When LaNiGe2 (R-3m) is calculated with HSE12s, the lowest optical-branch frequency at the BZ center (negative for an imaginary mode) is 121.4 1/cm. We ran PBEsol on Ge3S2Te (P-3m1) and found that its lowest optical-branch frequency at the BZ center (negative for an imaginary mode) is -110.6 1/cm. We ran r2SCAN on Mg2Si2PSbAs2 (No. 5) (ε_biax = +3% in the (001) plane, all other strains zero) and found that its lowest optical-branch frequency at the BZ center (negative for an imaginary mode) is 85.28 1/cm. We ran PET-MAD-S 1.6 (machine-learned potential) on W2IrPt (Cmmm) and found that its lowest optical-branch frequency at the BZ center (negative for an imaginary mode) is 43.32 1/cm. We ran PBEsol on Tl2SeI4 (No. 139) and found that its lowest optical-branch frequency at the BZ center (negative for an imaginary mode) is 21.05 1/cm. We ran PET-MAD-S 1.6 (machine-learned potential) on wurtzite InAs (P63mc) (-1% uniaxial strain along [11-20]) and found that its lowest optical-branch frequency at the BZ center (negative for an imaginary mode) is 47.55 1/cm. When CdHg4SeTe4 (No. 160) (+4.5% (11-20) biaxial strain) is calculated with PBEsol, the lowest optical-branch frequency at the BZ center (negative for an imaginary mode) is 18.06 1/cm. We ran SevenNet-0 (machine-learned potential) on K2NaZnF6 (No. 225) and found that its lowest optical-branch frequency at the BZ center (negative for an imaginary mode) is -58.76 1/cm.